Calculated properties

Q: What does r2SCAN+U give for Ca2Ta2VO8 [C2/c]?
A: The distance to the convex hull is 95 meV per atom, the D$_{calc}$ is 6.44 g/cm3 and the E$_{form}$ (SOC) is -3.129 eV atom⁻¹.